| compound | space group | functional | remark | min. optical phonon freq. at Γ (imag. as negative) [cm⁻¹] |
|---|---|---|---|---|
| orthorhombic BaScAgS2Se | Cmcm | MACE-MPA-0 (machine-learned potential) | - | 27.51 |
| orthorhombic calcium zirconium oxide CaZrO3 | Cmcm | PBEsol | - | 74.80 |
| tetragonal intermetallic Zr2AuAg | P4/mmm | EAM (force field) | - | 63.24 |
| orthorhombic intermetallic Co5Pt6Ni | Immm | EAM (force field) | - | 71.22 |
| monoclinic Pb5S2SeTe2 | C2/m | PET-OMAD-S (machine-learned potential) | - | 24.06 |
| hexagonal Fe6SiGe2 | P-62m | SevenNet-0 (machine-learned potential) | - | 81.84 |
| trigonal strontium zinc oxide SrZnO2 | P3_121 | PBEsol | - | 39.09 |
| monoclinic intermetallic Pd2NiAu3Sn6 | C2/m | MACE-MPA-0 (machine-learned potential) | - | 32.25 |
| triclinic potassium manganese mercury chloride K2MnHgCl6 | P-1 | PBEsol | not the ground state | 31.38 |
| tetragonal intermetallic MgScZr2 | P4mm | PBEsol | - | 93.87 |
| tetragonal intermetallic ZrTiAg | P4/nmm | PBEsol | - | 92.23 |
| rhombohedral intermetallic PtPdNi2 | R3m | EAM (force field) | - | 55.07 |
| tetragonal palladium platinum germanide PdPtGe | P4/nmm | PET-OMAD-S (machine-learned potential) | - | 50.36 |
| tetragonal intermetallic NbPt3Al2 | P4/mmm | PBEsol | - | 49.13 |
| trigonal intermetallic Co2AgAl | P3m1 | PBEsol | - | 73.69 |
| Ti3C2N | Immm | PBEsol | - | 268.5 |
| tetragonal hafnium gold nitride HfAuN | I4/mmm | MACE-MPA-0 (machine-learned potential) | - | 42.46 |
| tetragonal intermetallic Mg4NbRh5 | P4/mmm | PET-OMAD-S (machine-learned potential) | - | 63.32 |
| hexagonal intermetallic ZrNi2Sn | P6_3/mmc | PBEsol | - | 95.17 |
| monoclinic intermetallic SrPt2In2 | C2/m | PBEsol | - | 70.52 |
| HfTiMoCo | F-43m | PBEsol | - | 179.0 |
| tetragonal tantalum titanium carbide TaTi4C5 | I4/m | PET-OMat-S (machine-learned potential) | - | 199.6 |
| PtCu8 | I4/mmm | PBEsol | - | 120.2 |
| rhombohedral HgZn2S2Se | R3m | PBEsol | - | 27.56 |